With r²SCAN, we obtain for monoclinic sodium ditellurite(100) surface (C2/c) (terminated by O over NaO, from the bulk band edges) an IP of 5.70 eV.
Calculations on a lanthanum–silicon defect pair (LaHf–SiHf) in monoclinic hafnium dioxide (P2_1/c) with HSE06 yield a pair binding energy (La(Hf)^{0} + Si(Hf)^{0} → (La(Hf)–Si(Hf))^{0}, energy cost of separating the pair) of 1.31 eV and a pair binding energy (La(Hf)^{-1} + Si(Hf)^{0} → (La(Hf)–Si(Hf))^{-1}, energy cost of separating the pair) of 0.81 eV.
With HSE06, we obtain for the (001) surface of Cu3Mo2O9 (Pnma) (ending in O over O and Mo, from the bulk band edges) an E_vac − E_CBM of 5.84 eV.
Calculations on a manganese dopant on a niobium site (MnNb) in scheelite lutetium niobate with r2SCAN with HSE06 band edges yield a ZPL energy for hole capture by the -1 charge state of 2.72 eV, a relaxation energy for hole capture in charge state -1 of 1.19 eV, a mean phonon energy ħω for hole capture at q = -1 of 58 meV, a Huang–Rhys factor S (lower bound, hole capture, q = -1) of 20.4, a ΔE_b (classical, nonradiative hole capture, q = -1) of 0.49 eV and an emission peak energy for radiative hole capture in charge state -1 of 1.52 eV.
With r²SCAN, we obtain for the (001) surface of tetragonal spinel LiZnNbO4 (P4322) (ending in half a plane of Zn over O) a calculated forbidden gap width at the crystal surface of 3.07 eV.
Calculations on a holmium-on-tantalum antisite (HoTa) in monoclinic holmium tantalate (C2/c) (defect formation energy minimized over growth conditions) with r2SCAN with HSE06 band edges (remark: further charges may be stable) yield a defect formation energy ΔH_D,q (q = 0, E_F = E_V) of 4.10 eV, a defect formation energy ΔH_D,q (q = -1, E_F = E_V) of 4.31 eV and a defect formation energy ΔH_D,q (q = -2, E_F = E_V) of 5.90 eV.
With r²SCAN, we obtain for C and Ta on each other's sites in alpha-Ta2C (P-3m1) (charge: 0) (remark: ends as another defect, in which an exchanged atom lies far from the site that it was given) a formation energy of a pair of neighbouring anti-site defects of 14.00 eV.
With r²SCAN, we obtain for the (10-1) surface of K3La(AsO4)2 (P21) (ending in O over KO2, from the bulk band edges) an IP of 6.12 eV.